{"compound": "cubic Ag3SO4", "space_group": "Fm-3m, #225", "system": "substitutional N on the O site (N_O)", "method": "the study of a defect (r²SCAN, against HSE06's band edges, with one trapped carrier's self-interaction removed)", "defect formation energy for a midgap Fermi level, minimized over the allowed atomic chemical potentials [eV]": 3.02}
{"compound": "NaCu3Zr2O6", "space_group": "P63/mcm", "method": "HSE06", "calculated electronic band gap [eV]": 3.59}
{"compound": "orthorhombic GeAs2O5", "space_group": "Pbcn, #60", "system": "(001) surface plane", "method": "r2SCAN", "remark": "may be polar", "surface formation energy [J/m2]": 0.90}
{"compound": "tetragonal MgZrSb", "space_group": "P4/nmm, #129", "method": "r2SCAN", "magnetization M [μB/atom]": 0.00}
{"compound": "triclinic Fe3Al3Si2", "space_group": "P1, #1", "system": "(10-1) surface plane", "method": "r2SCAN", "remark": "on the first side of (10−1), N next to Al, H to Al and Fe", "NH3 dissociated-state energy with the fragments next to each other (r2SCAN meta-GGA) [eV]": -1.23}
{"compound": "RbHf5N6", "space_group": "R-3m", "method": "r2SCAN", "formation energy per atom [eV per atom]": -1.70}
{"compound": "monoclinic VO2F", "space_group": "P21/c, #14", "method": "r²SCAN+rVV10", "volumetric mass density [g/cm3]": 3.35, "signed distance to the hull of all other phases (positive above) [meV atom⁻¹]": 14, "atomization energy per atom [eV per atom]": 5.54}
{"compound": "trigonal CoPdPt", "space_group": "P-3m1, #164", "method": "r2SCAN", "formation energy per atom [eV per atom]": -0.04}
{"compound": "L12 Hf3Al", "system": "(100) surface plane", "method": "r2SCAN", "surface formation energy [J/m2]": 2.00}
{"compound": "rhombohedral BeAlO2(OH)", "space_group": "R3m, #160", "method": "r²SCAN+rVV10", "volume [Å³/atom]": 7.3}
{"compound": "monoclinic Ba12Lu22AgScO48", "space_group": "Pm, #6", "method": "r2SCAN", "calculated electronic band gap [eV]": 0.52}
{"compound": "orthorhombic Ti2AsH", "space_group": "Cmcm, #63", "system": "(150) surface plane", "method": "r2SCAN", "workfunction [eV]": 3.91}
{"compound": "RbAl6Si2F27", "space_group": "P-6m2", "method": "r2SCAN", "⟨γ⟩_Wulff [J/m2]": 0.30, "surface area fraction of the dominant form on the equilibrium crystal shape [%]": 62, "flatness of the minimum-surface-energy crystal shape": 3.03, "equilibrium crystal shape (ECS) elongation": 1, "ECS sphericity": 0.71, "nanoparticle formation energy (size 5 nm) [eV per atom]": -3.628}
{"compound": "rhombohedral Ra2P", "space_group": "R-3m, #166", "method": "r²SCAN+D4", "magnetization M [μB/atom]": 0.00}
{"compound": "BiRhSn11Ge3O32", "space_group": "Fmm2", "method": "HSE06", "volumetric mass density [g/cm3]": 7.07}
{"compound": "monoclinic ZnScAlO4", "space_group": "P2/m, #10", "method": "r2SCAN", "bulk modulus B0 [GPa]": 188}
{"compound": "monoclinic Pd11Ag24Po", "space_group": "Cm, #8", "method": "r2SCAN", "magnetization M [μB/atom]": 0.00}
{"compound": "orthorhombic RuSO4", "space_group": "Cmcm, #63", "system": "(001) surface plane", "method": "r2SCAN", "remark": "may be polar", "surface formation energy [J/m2]": 0.51}
{"compound": "monoclinic Na2GeSe3", "space_group": "P21/c, #14", "method": "r²SCAN+rVV10", "magnetization M [μB/atom]": 0.00}
{"compound": "Ir2SnSb", "space_group": "P-6m2", "method": "r2SCAN", "G-modulus [GPa]": 70, "elastic modulus [GPa]": 184}
{"compound": "InAlP2", "space_group": "P-4m2", "method": "r²SCAN+rVV10", "G-modulus [GPa]": 41, "elastic modulus [GPa]": 106}
{"compound": "hexagonal TlPa3O8", "space_group": "P63/mmc, #194", "system": "(0001) surface plane", "method": "r²SCAN+rVV10", "IP [eV]": 5.75}
{"compound": "Na2Cu(SO4)2", "space_group": "C2/m", "method": "r²SCAN+U+rVV10", "volumetric mass density [g/cm3]": 3.05, "signed distance to the hull of all other phases (positive above) [meV atom⁻¹]": 18}
{"compound": "orthorhombic Bi2O3", "space_group": "Pbcn, #60", "system": "ion: Cu, by: interstitial, directions: 1", "method": "a search for hops corrected in HSE06 (with a learned potential, which alone relaxed some or all structures)", "lowest barrier to long-range interstitial Cu migration with the HSE06 hybrid functional [eV]": 0.58}
{"compound": "orthorhombic HfNbBC", "space_group": "Cmcm, #63", "method": "r2SCAN", "volumetric mass density [g/cm3]": 10.10, "signed distance to the hull of all other phases (positive above) [meV atom⁻¹]": 67, "atomization energy per atom [eV per atom]": 7.55, "electronic DOS g(EF) [per eV per atom]": 0.27}
{"compound": "rhombohedral Ti4Ga2C3", "space_group": "R-3m, #166", "method": "r2SCAN", "volumetric mass density [g/cm3]": 5.29, "atomization energy per atom [eV per atom]": 6.07, "electronic DOS g(EF) [per eV per atom]": 0.366}
{"compound": "hexagonal AlTaN2", "space_group": "P63/mmc, #194", "system": "(10-10) surface plane", "method": "r2SCAN", "workfunction [eV]": 3.61}
{"compound": "BaY3Si8CN13", "space_group": "P3", "method": "r²SCAN0", "calculated Eg^dir [eV]": 5.32, "calculated Eg^SOC [eV]": 5.30, "volumetric mass density [g/cm3]": 4.50, "signed distance to the hull of all other phases (positive above) [meV atom⁻¹]": 14}
{"compound": "monoclinic VRu2Ir2", "space_group": "C2/c, #15", "system": "(51-2) surface plane", "method": "r2SCAN", "surface formation energy [J/m2]": 2.90}
{"compound": "tetragonal Mn16Ni47B", "space_group": "I4/mmm, #139", "method": "r2SCAN", "magnetization M [μB/atom]": 1.37}
{"compound": "rhombohedral La4RuGaTe2", "space_group": "R-3m, #166", "method": "r2SCAN", "magnetization M [μB/atom]": 0.00}
{"compound": "orthorhombic Li2SnTeO6", "space_group": "Pnn2, #34", "method": "r²SCAN+rVV10", "DOS effective mass of electrons mde [m_0]": 0.45, "DOS effective mass md* for holes [m_0]": 3.81, "minimum interband spacing to the next-higher band over near-edge electron states [eV]": 1.58, "smallest principal value of the conduction-band effective mass tensor [m_0]": 0.40, "m*e along the heaviest axis [m_0]": 0.58, "splitting between the spin-up and spin-down conduction band minima [eV]": 0.00}